| formula | space group | case | method | remark | grain-interior phonon thermal conductivity parallel to a at 100 nm grain size [W/m-K] | κL along b in a single 100 nm grain [W/m-K] | lattice thermal conductivity κL of an individual 100 nm crystallite along the c axis [W/m-K] |
|---|---|---|---|---|---|---|---|
| tetragonal Mn2SrBaO5 | P4/mmm | evaluated at temperature T = 300 K | r2SCAN+U | - | 6.4 | 6.4 | 3.2 |
| monoclinic Cu(IO3)2·2H2O | P2_1/c | evaluated at temperature T = 300 K | r2SCAN+rVV10 | - | 2.3 | 1.7 | 1.9 |
| CsErCdTe3 | Cmcm | at 300 K | r2SCAN+rVV10 | - | 1.3 | 0.38 | 0.97 |
| monoclinic AsP3 | Cm | evaluated at temperature T = 300 K | r2SCAN+rVV10 | - | 4.8 | 26 | 14 |
| Ag2MnSiSe4 | Pmn21 | at 300 K | r2SCAN+rVV10 | - | 0.49 | 0.34 | 0.43 |
| trigonal MnZnSr2O2S2 | P3m1 | evaluated at temperature T = 300 K | r2SCAN | - | 4.0 | 4.0 | 2.6 |
| orthorhombic La2Te4SeS | Amm2 | evaluated at temperature T = 600 K | r2SCAN+rVV10 | metallic, and in good metals electrons carry most of the heat; the lattice part leaves out scattering by electrons, so may be too high | 2.2 | 2.0 | 0.24 |
| SrCa2Se3 | P-3m1 | at 300 K | r2SCAN+rVV10 | - | 6.4 | 6.4 | 5.9 |